First-principles data

α-cristobalite SiO2(101) with 4.9 single silanols per nm², reaction La-O-H* + LaCp3 → La-O-La(C5H5)2* + CpH (next cycle's ligand exchange; following O-H* + LaCp3 → O-La(C5H5)2* + CpH and then O-La(C5H5)2* + H2O → O-La(C5H5)(OH)* + CpH and then O-La(C5H5)(OH)* + H2O → O-La(OH)2* + CpH; the grafted La is bonded to two O and two OH of the surface), 1.63 nm² cell by HSE06-D3(BJ)//r2SCAN+rVV10 (remark: the reference surface relaxed to a lower form; the starting fragment isn't quite the equation's) => computed initial band gap Eg of the thin slab with its surface states 6.57 eV, E_HOMO (slab, vs. vacuum, before reaction) -7.78 eV, pre-reaction slab LUMO (vs. vacuum) -1.22 eV, computed energy gap of the thin slab including surface states at the reaction's saddle point 4.47 eV, computed thin-slab band gap including surface states after the reaction and removal of any gaseous product 4.96 eV, highest occupied orbital energy E_HOMO of the reacted slab (vacuum level at zero, any gaseous product desorbed) -6.24 eV
α-Al2O3(0001) hydroxylated to 5.1 terminal OH/nm² and 5.1 bridging OH/nm², reaction O-H* + GaMe3 → O-GaMe2* + CH4 (first ligand exchange), 1.37 nm² cell by r2SCAN+rVV10 => computed initial band gap Eg of the thin slab with its surface states 5.72 eV, computed energy gap of the thin slab including surface states at the reaction's saddle point 4.81 eV, computed thin-slab band gap including surface states after the reaction and removal of any gaseous product 5.11 eV
diamond(100)(2×1) with a single H on every dimer atom, etch step (*C)2(*CH)CH + HF(g) + HF(g) → (*C)2(*CH)CF + HF(g) + H2(g) (HF replacing H, with a second HF as the proton's relay), 1.01 nm² cell by HSE06-D3(BJ)//r2SCAN+rVV10 (remark: its k-points omit Γ, so the gap may be too wide; the saddle may be that of another motion) => computed E_gap (thin slab, incl. surface states, TS) 2.64 eV
bare β-Si3N4(10-10) slab, etch step CCl4(g) → CCl3 (near the surface, with no covalent bond to it) + Cl (on 1 Si), with the surface's N-Si and N-Si parted (CCl4 breaking its C-Cl bond), 1.32 nm² cell by r2SCAN+rVV10 => computed energy gap Eg of the thin slab with its surface states prior to the reaction 1.86 eV
4H-SiC(0001), with one H on each top Si atom, etch step (*C)3Si• + CF3I(g) → (*C)3SiI + CF3(g) (the dangling bond taking I from CF3I), 0.98 nm² cell by HSE06-D3(BJ)//r2SCAN+rVV10 (remark: on the hexagonally stacked one of this polytype's two terraces) => computed energy gap Eg of the thin slab with its surface states prior to the reaction 2.21 eV, HOMO level of the slab before the etch step (E_vac = 0) -5.64 eV, E_LUMO (slab, before reaction, vs. vacuum) -3.43 eV, computed thin-slab band gap including surface states after the reaction step and removal of any gaseous product 3.42 eV, top of the slab's occupied states relative to vacuum at the end of the step, with any evolved gas removed -6.65 eV, bottom of the slab's unoccupied states relative to vacuum at the end of the step, with any evolved gas removed -3.23 eV
pristine rutile GeO2(110), etch step *GeBr2 + HBr(g) → *GeBr2-Br + H (on 1 O) (HBr splitting its H-Br bond; once the site has reacted with 2 HBr), 1.07 nm² cell by HSE06-D3(BJ)//r2SCAN+rVV10 (remark: sensitive to the slab's thickness) => computed energy gap Eg of the thin slab with its surface states prior to the reaction 3.37 eV, HOMO level of the slab before the etch step (E_vac = 0) -8.19 eV, E_LUMO (slab, before reaction, vs. vacuum) -4.82 eV, computed E_gap (thin slab, incl. surface states, TS) 2.34 eV
chlorine-passivated Si0.5Ge0.5(100)-2×1 surface with a single Cl bonded to every dimer atom, etch step (*Ge)2SiCl2 → the surface without it + SiCl2(g) (SiCl2 leaving; once the site has reacted with 1 Cl2), at the Si that starts bonded to Cl at 2.03, Cl at 2.09, Ge at 2.37 and Ge at 2.43 Å, whose 2.37 Å bond breaks, whose 2.43 Å bond breaks, 1.22 nm² cell by HSE06-D3(BJ)//r2SCAN+rVV10 (remark: includes the strain of a crowded layer; its k-points omit Γ, so the gap may be too wide; one random arrangement of the alloy) => computed energy gap Eg of the thin slab with its surface states prior to the reaction 1.89 eV, HOMO level of the slab before the etch step (E_vac = 0) -6.58 eV, E_LUMO (slab, before reaction, vs. vacuum) -4.69 eV, computed thin-slab band gap including surface states after the reaction step and removal of any gaseous product 1.11 eV, top of the slab's occupied states relative to vacuum at the end of the step, with any evolved gas removed -6.71 eV, bottom of the slab's unoccupied states relative to vacuum at the end of the step, with any evolved gas removed -5.60 eV
(11-20) face of GaN, otherwise bare, reaction NH3(g) + Cl* → NH2* + HCl(g) (exchange with a surface group; the molecule's H atom bonds to the surface group's Cl atom, and the rest of the molecule stays on the surface) at a surface Ga atom, a neighbouring N bears H, 1.14 nm² cell by HSE06-D3(BJ)//r2SCAN+rVV10 (remark: its k-points omit Γ, so the gap may be too wide) => computed initial band gap Eg of the thin slab with its surface states 3.69 eV, E_HOMO (slab, vs. vacuum, before reaction) -6.79 eV, pre-reaction slab LUMO (vs. vacuum) -3.11 eV, computed thin-slab band gap including surface states after the reaction and removal of any gaseous product 3.54 eV, highest occupied orbital energy E_HOMO of the reacted slab (vacuum level at zero, any gaseous product desorbed) -6.11 eV, position of the reacted slab's lowest empty electronic state relative to E_vac after release of any product gas -2.57 eV
bixbyite-structured Y2O3 (111) surface without adsorbates, etch step *OH + *OH → *O + H2O(g) (H2O forming from OH and a neighbouring OH; once the site has reacted with 2 HBr), 1.94 nm² cell by r2SCAN+rVV10 => computed thin-slab band gap including surface states after the reaction step and removal of any gaseous product 3.33 eV
(-111) surface of monoclinic HfO2, hydroxylated with 2.3 terminal and 2.3 bridging OH per nm², reaction OH* + N2H4 → NHNH2* + H2O (surface group's replacement), 1.31 nm² cell by r2SCAN+rVV10 => computed initial band gap Eg of the thin slab with its surface states 4.84 eV, computed thin-slab band gap including surface states after the reaction and removal of any gaseous product 3.70 eV
Si(100)-2×1 slab with one OH on every dimer atom on one side of the row and one H on every dimer atom on the other, reaction O-H* + O-Ta(NMe2)4* → (O)2Ta(NMe2)3* + HNMe2 (later ligand exchange; following O-H* + Ta(NMe2)5 → O-Ta(NMe2)4* + HNMe2; the grafted Ta is bonded to one O of the surface), 1.18 nm² cell by HSE06-D3(BJ)//r2SCAN+rVV10 (remark: its k-points omit Γ, so the gap may be too wide; may be largely strain) => computed thin-slab band gap including surface states after the reaction and removal of any gaseous product 1.97 eV, highest occupied orbital energy E_HOMO of the reacted slab (vacuum level at zero, any gaseous product desorbed) -4.69 eV, position of the reacted slab's lowest empty electronic state relative to E_vac after release of any product gas -2.72 eV